Simulation summary

r2SCAN gives an In atom (bonded to 6 O; 3.79 Å from the defect) at an O vacancy holding one H (charge +1; as H on metal; the missing O was bonded to 3 In and 1 Ga; nearest metals Ga at 1.9 Å, In at 2.2 Å, In at 2.4 Å, In at 2.6 Å and Ga at 3.6 Å) in amorphous InGaZnO4 (a-InGaZnO4) (remark: such values missed their lab check, which had only other elements; a learned potential made the glass) a ¹¹⁵In quadrupole coupling C_Q (eQV_zz/h) of 166 MHz and an electric field gradient asymmetry parameter of 0.71.